Computed values

## hexagonal Ca5Bi3Br (P63/mcm)
DFT (r2SCAN) results
density: 5.52 g/cm³
energy above competing phases: -52 meV/atom
cohesive energy: 3.37 eV/atom

## rhombohedral thallium monosulfide (TlS) (R3m)
DFT (r2SCAN) results
net magnetic moment: 0.00 μB/atom

## tetragonal SmSbTe (P4/nmm)
DFT-PBEsol results
remark: 4f moments left out
net magnetic moment: 0.00 μB/atom

## tetragonal Ti2WAl (P4/mmm)
DFT (r2SCAN) results
density: 7.90 g/cm³
energy above competing phases: -17 meV/atom
cohesive energy: 5.53 eV/atom
states at Fermi level: 0.53 per eV per atom

## orthorhombic BeMnTiO4 (Imma)
r²SCAN+U results
volume: 9.7 Å³/atom

## orthorhombic GaTeBr (Pnma)
r²SCAN+D4 results
volume: 32.3 Å³/atom

## orthorhombic CsNiPd4As3 (Cmcm)
DFT (r2SCAN) results
density: 8.29 g/cm³
energy above competing phases: 47 meV/atom
cohesive energy: 3.78 eV/atom
states at Fermi level: 0.53 per eV per atom

## Pb4Cu3MnO12 (R3)
DFT (r2SCAN) results
density: 8.78 g/cm³
energy above competing phases: 70 meV/atom
cohesive energy: 4.05 eV/atom

## cubic Fe7Co4Si5 (P-43m)
DFT (r2SCAN) results
density: 7.49 g/cm³
energy above competing phases: 31 meV/atom
cohesive energy: 4.99 eV/atom
states at Fermi level: 0.31 per eV per atom

## KLiWCl6 (Pmmm)
r²SCAN+rVV10 results
largest atomic moment: 1.08 μB
magnetisation: 0.00 T
lead of parallel spins over the best other order: -99 meV per magnetic atom

## hexagonal Pa2InC (P63/mmc)
DFT (r2SCAN) results
remark: the magnetic order is undecided
net magnetic moment: 0.15 μB/atom

## tetragonal ZrIr2Cu (P4/mmm)
DFT (r2SCAN) results
formation energy: -0.59 eV/atom